Q: What does HSE06 give for Y at Hf's lattice site in an m-HfO₂(010) stack between TiN(001) electrodes, excess O 7.5 nm⁻² (in m-HfO₂, 3.1 Å from the outermost atomic plane of the electrode at interface 1, coordinated by 7 O, 9.4×10¹³ cm⁻²) (remark: one site in one model)?
A: The number of Bader electrons that the electrode gains from the defect is -0.32 and the Bader charge of the Y atom is 2.25 e.

Q: What does HSE06 give for a defect pair of a substitutional C impurity at the Al site and a substitutional Zn impurity at the Al site in corundum (aluminium oxide) (charge +1, spin 1/2, about C1 symmetry, nucleus: Al with 6 O at 1.83 to 1.99 Å, 1.83 Å from the atom with the most spin)?
A: The quadrupole coupling eQVzz/h of ²⁷Al is -3.00 MHz, the field-gradient asymmetry η is 0.88, the net spin on the atom (in its Voronoi cell) is -0.007 electrons, the net s spin on the atom (in its PAW sphere) is -0.003 electrons, the net p spin on the atom (in its PAW sphere) is -0.005 electrons and the net d spin on the atom (in its PAW sphere) is -0.001 electrons.

Task: estimate the r²SCAN+rVV10 result for the clean GaAs(110) surface after uptake of 1.5 H atoms/nm² (surface unit cell of 1.35 nm²) (remark: this method missed its lab check on level shifts).
Answer: shift of the vacuum level from the unmodified surface (against the potential deep in the slab) -0.04 eV

Q: What does r²SCAN+rVV10 give for a free-standing (112) film of 8 cation layers cut from tetragonal (P42/nmc) Hf0.5Zr0.5O2 (indexed on a 3.6 × 3.6 × 5.2 Å cell, Hf and Zr in alternate planes, with 2 H2O taken up on each face per 37 Å² cell) (remark: not checked against measurements; it may have no barrier to the lower form; only metastable)?
A: The surface stress perpendicular to the cell's 5.06 Å edge (positive if tensile) is 4.02 N/m and the magnitude of the shear surface stress along the cell's 5.06 Å edge is 0.41 N/m.

Task: estimate the r²SCAN+rVV10 result for a surface Mo atom (bonded to 10 Mo, and to Cl and Ge of the adsorbate; 0.1 Å above the adsorbate-free surface's top heavy atom; one of 3 alike) beside reacted GeCl4 (split into Ge (on Mo) and 4 × Cl (on Mo)) on pristine Mo(110) (0.89 nm⁻² coverage) (remark: other products may be lower).
Answer: shortest bond length Mo-Mo 2.65 Å, longest bond length Mo-Mo 3.18 Å, bond length Mo-Cl (to the adsorbate) 2.55 Å and bond length Mo-Ge (to the adsorbate) 2.84 Å

Task: estimate the RPBE//rev-vdW-DF2 result for splitting of chemisorbed SiF₃I into adsorbed SiF₃ and an iodine adatom on Si-terminated Mo₅Si₃(110) (remark: the reactant is unbound in this method, so this means little).
Answer: activation barrier from the adsorbed reactant 0.26 eV

Task: estimate the PBEsol result for tetragonal (P42/nmc) HfO₂ co-doped with 9.38 at.% La and 9.38 at.% V (cation basis) (relaxed lattice parameters and positions (zero stress), one Hf₂₆La₃V₃O₆₄ SQS, no configurational averaging) (remark: the same calculation in r2SCAN+rVV10 missed its lab check; the polar phase is strongly distorted; the tetragonal cell is distorted, and is tetragonal only on average).
Answer: energy relative to the polar Pca21 phase -22.7 meV per formula unit

Q: What does r²SCAN+rVV10 give for wurtzite ZnO doped with 16.7% Ca on the cation sites (stress-free, single Zn₄₀Ca₈O₄₈ special quasirandom structure, collective polarization reversal through the hexagonal-BN-like intermediate) (remark: not checked against measurements)?
A: The switching barrier is 81.7 meV per formula unit, the energy of the reversed state relative to the start, with the dopants left in place is 0.7 meV per formula unit and the spontaneous polarization (half the charge switched along c) is 75.7 μC/cm².

Q: What does r²SCAN on HSE06 geometries give for a substitutional Ru impurity at the Ga site in wurtzite gallium(III) nitride in P6₃mc (charge -1, spin 2, about Cs symmetry, nucleus: N with 3 Ga at 1.89 to 1.91 Å and 1 Ru at 2.16 Å, 2.16 Å from the atom with the most spin) (remark: the ground state is unsure; in a test radical the isotropic part was over 25% off the all-electron value)?
A: The isotropic ¹⁴N hyperfine coupling a is 6.95 MHz and the axial ¹⁴N hyperfine coupling b (A∥ = a + 2b) is 0.93 MHz.

Task: estimate the HSE06 result for a defect pair of a substitutional Ge impurity at the Si site and an O vacancy defect in α-quartz silicon dioxide in P3₂21 (spin-polarized, total moment 0 μB at charge state 0 and 1 μB at charge state -1) (remark: the same atoms are lower as another defect).
Answer: mass-weighted displacement ΔQ between the charge states (0/-1) 5.90 amu^½ Å and largest displacement of an atom between the charge states (0/-1) 0.51 Å

Q: What does HSE06 give for a defect pair of a substitutional Ba impurity at the Hf site and a substitutional F impurity at the O site in baddeleyite-type hafnium dioxide (charge 0, spin 1/2, on the O site with 3 Hf at a mean 2.08 Å, about C1 symmetry, nucleus: O with 3 Hf at 2.00 to 2.88 Å, 1 O at 2.04 Å and 1 Ba at 2.45 Å, 2.04 Å from the atom with the most spin) (remark: this charge is never the stable one)?
A: The net p spin on the atom (in its PAW sphere) is 0.379 electrons.

Q: What does PBE0-D3(BJ)//ωB97X-D3(BJ) give for the gas-phase oxidative addition Ir(acac)(cod) + CH4 → IrH(acac)(CH3)(cod) (acac: acetylacetonate, cod: 1,5-cyclooctadiene) (remark: the same calculation in ωB97M-V missed its lab check on transition metals' reaction enthalpies; a species has a lower, rearranged form)?
A: The reaction enthalpy at 298 K is 57.6 kJ/mol.

Q: What does r2SCAN give for PtAl2 in Fm-3m (fluorite-type structure, under a constant hydrostatic pressure of 4 GPa, in tension along [100], other stresses relaxed, stress and strain counted from the hydrostatic state) (remark: past the first instability in r2SCAN)?
A: The strain enthalpy (at 40% tensile strain) is 622.1 meV/atom, the strain enthalpy (at 42.5% tensile strain) is 699.7 meV/atom, the strain enthalpy (at 45% tensile strain) is 779.8 meV/atom, the strain enthalpy (at 47.5% tensile strain) is 861.6 meV/atom, the strain enthalpy (at 50% tensile strain) is 944.9 meV/atom and the strain enthalpy (at 52.5% tensile strain) is 1029.0 meV/atom.

Task: estimate the PBEsol result for polar orthorhombic (space group No. 29) ZrO₂ with Ca on 3.12% of cation sites, compensating V_O on 1.56% and uncompensated V_O on 3.12% of O sites (no applied stress, one quasirandom Zr₃₁CaO₆₁ supercell, single-domain homogeneous reversal, Pbcm-mediated, O crossing from one side of the cation planes to the other) (remark: not checked against measurements).
Answer: switching barrier 126.6 meV per formula unit, energy of the reversed state relative to the start, with the dopants left in place 10.9 meV per formula unit and spontaneous polarization (half the charge switched along c) 64.9 μC/cm²

Task: estimate the r²SCAN+rVV10 result for a top Co atom (originally bonded to 5 O) carrying 2 Cl and 2 PMe3 (the surface has 2 H on its O atoms) on bare CoO(100) surface (surface unit cell of 1.42 nm²).
Answer: Bader charge of the Co atom 0.91 e, total Bader charge of the ligands -1.08 e, outward displacement of the Co atom 2.17 Å, length of the Co atom's shortest bond to the surface 1.91 Å and number of the Co atom's remaining bonds to the surface 1

Q: What does PBEsol on HSE06 geometries give for an interstitial Ti atom in germanium-I (at the measured lattice, charge +2, spin 1, about C3v symmetry, nucleus: Ge with 4 Ge at 2.44 to 2.45 Å, 6.19 Å from the atom with the most spin, mean of 6 alike) (remark: the isotropic part lacks core polarization)?
A: The isotropic ⁷³Ge hyperfine coupling a is -2.63 MHz and the axial ⁷³Ge hyperfine coupling b (A∥ = a + 2b) is -0.10 MHz.

Q: What does HSE06 give for a substitutional vanadium impurity at the Ti site in tetragonal strontium titanium oxide (spin-polarized, total moment 0 μB at charge state +1 and 1 μB at charge state 0) (remark: depends on the cell's size; may include a distortion of the host itself; such values missed their lab check)?
A: The emission width at 0 K (hole capture at charge 0) is 0.53 eV.

Q: What does r²SCAN-D4//ωB97X-D3(BJ) give for the gas-phase dissociation P(SiMe3)Cl2 → P(SiMe3)Cl + Cl (remark: not checked against measurements)?
A: The bond dissociation energy at 0 K is 3.34 eV.

Task: estimate the RPBE on rescaled r²SCAN geometries result for a freestanding 1-nm-diameter nanowire oriented along the [0001] direction of hexagonal tantalum disilicide (TaSi₂) in P6₂22 (36-atom Ta₁₂Si₂₄ repeat unit) (remark: this method missed its lab check on elements' work functions; partly reconstructed from the ideal cut).
Answer: work function 4.38 eV

Q: What does RPBE//rev-vdW-DF2 give for CF₃(ads) on Ir(100) (remark: the same calculation in rev-vdW-DF2 missed its lab check)?
A: The formation energy (against HF(g), CH4(g) and H2(g)) is 2.83 eV.

Task: estimate the PBEsol ΔSCF on r²SCAN+rVV10 geometries result for a C atom (in C6H18HfN3; bonded to 3 H and N; one of 6 alike) of the adsorbed product of the step O-H* + Hf(NMe2)4 → O-Hf(NMe2)3* + HNMe2 on (0001) face of SiC (4H polytype) bearing one OH per uppermost Si atom (1.02 nm⁻² coverage) (remark: not checked against measurements; an idealized termination; the product may have lower forms).
Answer: core-level C 1s binding-energy shift (relative to C bonded to 3 H and N in gaseous Hf(NMe2)4, a mean over 8 such atoms) -0.92 eV

Task: estimate the optB86b-vdW on r²SCAN geometries result for Sn migration by the vacancy mechanism in NbC in Fm-3m (on C's site, paired with a vacancy of C) (remark: not checked against measurements; activation energies built on it missed their lab check).
Answer: migration barrier (in all three dimensions) 2.85 eV and top of the highest hop in which the guest moves (above the lowest guest-vacancy pair) 2.52 eV

Q: What does LAK on r²SCAN geometries give for an O atom (bonded to 2 Ga and 1 Zn; 3.48 Å from the defect) at interstitial H (charge -1; as H on metal; nearest metals Ga at 1.6 Å, Ga at 1.6 Å, Ga at 2.9 Å, Ga at 3.0 Å and Ga at 3.3 Å) in a-Ga-Zn-O (cation ratio Ga:Zn = 5:1) (remark: such values missed their lab check; a learned potential made the glass; usually not the lowest form at this charge)?
A: The quadrupole coupling C_Q of ¹⁷O is 5.79 MHz.

Task: estimate the PBEsol ΔSCF on r²SCAN+rVV10 geometries result for a C atom (bonded to 3 H and C; C-C 1.51 Å) of intact adsorbed (3-aminopropyl)triethoxysilane on pristine Ru(0001) (0.63 nm⁻² coverage) (remark: not checked against measurements; a charge-transfer final state, so the main line may lie higher).
Answer: core-level C 1s binding-energy shift (relative to C bonded to 3 H and C in gaseous APTES, after adding the adsorbate-free surface's work function) 1.31 eV